TM run on Cd2Hg2S3Te (Pmmm) finished: formation enthalpy = -0.3 eV per atom
LDA run on Ba2MnZn2As2O2 (I4/mmm), no spin finished: density of states N(E) averaged over approximately E_F ± 0.4 eV = 0.585 states/eV per atom
LDA run on BaNiSn2 (Cmcm) finished: mean atomic volume = 25 Å3/atom
r²SCAN run on Ce2AgAuSi2 (P3m1) finished: mean atomic volume = 22 Å3/atom
HSE06 run on Lu3As2Se (P-3m1) finished: computed band gap = 0.0 eV
r2SCAN+SOC run on PuIn3 (Pm-3m) (remark: not the ground state; doubtful) finished: net spin moment = 1.3 μB per atom
r²SCAN run on Ag7Tl (Fm-3m) finished: computed band gap = 0.0 eV
GGA-PBEsol run on Na4UO5 (I4/m), +2.25% uniaxial strain along [001] (remark: without LO-TO splitting) finished: highest optical phonon frequency at Γ = 672 1/cm
r²SCAN run on Ru4CoAu4 (I4/mmm) finished: net spin moment = 0.6 μB per atom
r²SCAN run on Ca5Ga4Ge (P4/mmm), on the lattice of Ca5Ga4Sn finished: average nearest-neighbor distance = 3.164 Å, average nearest-neighbor distance at the 14-coordinate Ge site = 3.413 Å
r²SCAN run on In3AuAl2Sb6 (Pmm2), on the lattice of In3GaAl2Sb6 finished: density of states N(E) averaged over approximately E_F ± 0.4 eV = 0.354 states/eV per atom
GGA-PBEsol run on Mn3Fe6Ni4Pd2 (P-1) (remark: doubtful) finished: density of states N(E) averaged over approximately E_F ± 0.4 eV = 1.318 states/eV per atom, DOS spin polarization near E_F = -14.61 %, highest spin magnetic moment among all atomic sites = 1.647 μ_B